P dopant occupying Si site 1 in layer 1 of an amorphous Ti$_{0.33}$(Si,Ge)0.67 contact to Si$_{0.5}$Ge$_{0.5}$ (2 Ge and 2 Si nearest neighbors, sample 2)
functional: r²SCAN (our DFT code, unrelaxed, k points: 2)
energy of segregation from the bulk: -0.84 eV
shift in the Schottky barrier for electrons: -0.309 eV

B-doped a-Ti$_{0.50}$Si$_{0.50}$/Si contact (sample 10, dopant on Si site 2 in plane 4, with 4 Si neighbors)
functional: r²SCAN (VASP, relaxed)
energy of segregation from the bulk: -0.3 eV
shift in the Schottky barrier for electrons: 0.801 eV
added volume ΔV from the dopant: -11.4 Å3

As_Si in the film at the a-Ti$_{0.62}$Si$_{0.38}$/Si interface (sample 2, site 11, neighbors: 6 Ti, 2 Si)
functional: HSE06 with spin–orbit coupling
energy of segregation from the bulk: -0.77 eV
shift in the Schottky barrier for electrons: -0.047 eV

Sb for Si in plane 5 (site 8, with 4 Si as neighbours) at a contact of amorphous Ti0.50Si0.50 on Si, wide sample 1
functional: HSE06 (our DFT code, unrelaxed, spin orbit: False)
energy of segregation from the bulk: -0.28 eV
shift in the Schottky barrier for electrons: -0.490 eV

Se-for-Si substitution in layer 1 of a-Mo$_{0.33}$Si$_{0.67}$/Si interface sample 1 (site 2, NN: 2 Mo + 3 Si)
functional: HSE06 with spin–orbit coupling
energy of segregation from the bulk: -2.07 eV
shift in the Schottky barrier for electrons: 0.140 eV

P for Si in plane 2 (site 2, with 1 Ti and 4 Si as neighbours) at a contact of amorphous Ti0.50Si0.50 on Si, sample 26
functional: HSE06 (VASP, unrelaxed, k points: 2)
energy of segregation from the bulk: -0.37 eV
shift in the Schottky barrier for electrons: -0.142 eV

Sn for Si in plane 3 (site 3, with 4 Si as neighbours) at a contact of amorphous Ni0.50Si0.50 on Si, sample 4
functional: HSE06 with spin–orbit coupling
energy of segregation from the bulk: -0.07 eV
shift in the Schottky barrier for electrons: -0.05 eV

Sb-doped a-Mo$_{0.33}$Si$_{0.67}$/Si contact (sample 2, dopant on Si site 4 in plane 2, with 4 Si neighbors)
functional: r²SCAN (our DFT code, unrelaxed, k points: 2, spin orbit: False)
energy of segregation from the bulk: -0.72 eV
shift in the Schottky barrier for electrons: -0.455 eV

Sn for Si in plane 4 (site 1, with 2 Ge and 2 Si as neighbours) at a contact of amorphous Ti0.50(Si,Ge)0.50 on Si0.5Ge0.5, sample 13
functional: r²SCAN (our DFT code, on VASP's structure)
energy of segregation from the bulk: -0.04 eV
shift in the Schottky barrier for electrons: -0.062 eV

substitutional S on Si site 8, coordinated by 5 Ti and 4 Si, on the film side of the interface between Si and amorphous Ti$_{0.50}$Si$_{0.50}$ (wide sample 10)
functional: r²SCAN (VASP, relaxed)
energy of segregation from the bulk: -1.55 eV
shift in the Schottky barrier for electrons: 0.005 eV
added volume ΔV from the dopant: 1.17 Å3

B for Si in plane 1 (site 2, with 1 Hf and 3 Si as neighbours) at a contact of amorphous Hf0.50Si0.50 on Si, sample 4
functional: r²SCAN (our DFT code, unrelaxed, k points: 4, spin orbit: False)
energy of segregation from the bulk: -0.66 eV
shift in the Schottky barrier for electrons: 0.053 eV

S for Ge in the film (site 7, with 4 Ti and 1 Ge as neighbours) at a contact of amorphous Ti0.50Ge0.50 on Ge, sample 2
functional: r²SCAN (VASP, relaxed, k points: 4)
energy of segregation from the bulk: -3.20 eV
shift in the Schottky barrier for electrons: -0.011 eV
added volume ΔV from the dopant: -1.07 Å3

Ga-doped a-Ti$_{0.33}$Si$_{0.67}$/Si contact (sample 4, dopant on Si site 2 in plane 2, with 4 Si neighbors)
functional: HSE06 with spin–orbit coupling
energy of segregation from the bulk: -0.69 eV
shift in the Schottky barrier for electrons: 0.474 eV

Ge-site As impurity in an a-Ti$_{0.50}$(Si,Ge)0.50 film contacting Si$_{0.5}$Ge$_{0.5}$ (site 8 of sample 9, coordination shell of 6 Ti and 1 Ge)
functional: HSE06 with spin–orbit coupling
energy of segregation from the bulk: -1.54 eV
shift in the Schottky barrier for electrons: 0.044 eV

Se-doped a-Ti$_{0.50}$Si$_{0.50}$/Si contact (sample 14, dopant on Si site 1 in plane 3, with 4 Si neighbors)
functional: HSE06 with spin–orbit coupling
remark: the film changed
energy of segregation from the bulk: -1.51 eV
shift in the Schottky barrier for electrons: -0.140 eV

Al_Si in the film at the a-Ti$_{0.50}$Si$_{0.50}$/Si interface (sample 2, site 5, neighbors: 6 Ti, 3 Si)
functional: HSE06 with spin–orbit coupling
energy of segregation from the bulk: -0.69 eV
shift in the Schottky barrier for electrons: -0.004 eV

substitutional Al on Ge site 3 of plane 5, with 1 Ge and 3 Si nearest neighbors, in sample 4 of an amorphous Ti$_{0.50}$(Si,Ge)0.50 contact to Si$_{0.5}$Ge$_{0.5}$
functional: HSE06 with spin–orbit coupling
energy of segregation from the bulk: -0.46 eV
shift in the Schottky barrier for electrons: 0.780 eV

Ga_Si at the a-Ti$_{0.50}$(Si,Ge)0.50/Si$_{0.5}$Ge$_{0.5}$ interface (wide sample 6, layer 2, site 3, nearest neighbors: 2 Ge, 2 Si)
functional: HSE06 with spin–orbit coupling
energy of segregation from the bulk: -0.44 eV
shift in the Schottky barrier for electrons: 0.207 eV

B-doped a-Ni$_{0.50}$Si$_{0.50}$/Si contact (sample 4, dopant on Si site 1 in plane 2, with 4 Si neighbors)
functional: HSE06 with spin–orbit coupling
energy of segregation from the bulk: -0.33 eV
shift in the Schottky barrier for electrons: 0.390 eV

As for Si in plane 2 (site 4, with 4 Si as neighbours) at a contact of amorphous Pt0.50Si0.50 on Si, sample 2
functional: HSE06 with spin–orbit coupling
energy of segregation from the bulk: -1.08 eV
shift in the Schottky barrier for electrons: -0.407 eV

wide sample 6 of Si$_{0.5}$Ge$_{0.5}$ contacted by amorphous Ti$_{0.50}$(Si,Ge)0.50 with S substituted for Si at site 3 of plane 3 (coordination: 4 Si)
functional: HSE06 (VASP, unrelaxed)
energy of segregation from the bulk: -0.77 eV
shift in the Schottky barrier for electrons: -0.625 eV

Sb_Si on the film side of the a-Ti$_{0.62}$(Si,Ge)0.38/Si$_{0.5}$Ge$_{0.5}$ interface (sample 3, site 1, coordination: 4 Ti + 3 Ge)
functional: HSE06 (VASP, unrelaxed, k points: 2, spin orbit: False)
energy of segregation from the bulk: -0.93 eV
shift in the Schottky barrier for electrons: -0.079 eV

P-doped a-Co$_{0.50}$Si$_{0.50}$/Si contact (sample 2, dopant on Si site 1 in plane 3, with 4 Si neighbors)
functional: HSE06 with spin–orbit coupling
energy of segregation from the bulk: -0.98 eV
shift in the Schottky barrier for electrons: -0.760 eV

Se for Ge in the film (site 2, with 2 Ni and 3 Ge as neighbours) at a contact of amorphous Ni0.50Ge0.50 on Ge, sample 3
functional: HSE06 with spin–orbit coupling
energy of segregation from the bulk: -1.91 eV
shift in the Schottky barrier for electrons: -0.159 eV

B for Ge in the film (site 5, with 5 Ti and 3 Ge as neighbours) at a contact of amorphous Ti0.50Ge0.50 on Ge, sample 3
functional: r²SCAN (VASP, relaxed, k points: 4)
energy of segregation from the bulk: 0.27 eV
shift in the Schottky barrier for electrons: -0.210 eV
added volume ΔV from the dopant: -8.52 Å3

B dopant occupying Si site 1 in layer 2 of an amorphous Ti$_{0.50}$(Si,Ge)0.50 contact to Si$_{0.5}$Ge$_{0.5}$ (1 Ge and 3 Si nearest neighbors, sample 13)
functional: HSE06 with spin–orbit coupling
energy of segregation from the bulk: -0.43 eV
shift in the Schottky barrier for electrons: 0.160 eV

B-doped a-Co$_{0.50}$Si$_{0.50}$/Si contact (sample 3, dopant on Si site 1 in plane 4, with 4 Si neighbors)
functional: HSE06 with spin–orbit coupling
energy of segregation from the bulk: -0.41 eV
shift in the Schottky barrier for electrons: 0.930 eV

Sb for Si in plane 5 (site 2, with 3 Ge and 1 Si as neighbours) at a contact of amorphous Ni0.50(Si,Ge)0.50 on Si0.5Ge0.5, sample 4
functional: r²SCAN (VASP, relaxed, k points: 4, spin orbit: False)
energy of segregation from the bulk: -0.54 eV
shift in the Schottky barrier for electrons: -0.934 eV
added volume ΔV from the dopant: 9.12 Å3

In-doped a-Ti$_{0.33}$Si$_{0.67}$/Si contact (sample 4, dopant on Si site 2 in plane 2, with 4 Si neighbors)
functional: r²SCAN (VASP, unrelaxed, k points: 2, spin orbit: False)
energy of segregation from the bulk: -0.44 eV
shift in the Schottky barrier for electrons: 0.513 eV

Sn_Si in the film at the a-Ti$_{0.50}$Si$_{0.50}$/Si interface (sample 10, site 1, neighbors: 1 Ti, 3 Si)
functional: HSE06 with spin–orbit coupling
energy of segregation from the bulk: -0.18 eV
shift in the Schottky barrier for electrons: -0.02 eV

As dopant occupying Si site 1 in layer 2 of an amorphous Ni$_{0.50}$(Si,Ge)0.50 contact to Si$_{0.5}$Ge$_{0.5}$ (3 Ge and 1 Si nearest neighbors, sample 4)
functional: HSE06 with spin–orbit coupling
energy of segregation from the bulk: -1.27 eV
shift in the Schottky barrier for electrons: -0.322 eV

Sb-doped a-Pt$_{0.50}$Si$_{0.50}$/Si contact (sample 4, dopant on Si site 1 in plane 3, with 4 Si neighbors)
functional: HSE06 with spin–orbit coupling
energy of segregation from the bulk: -0.98 eV
shift in the Schottky barrier for electrons: -0.655 eV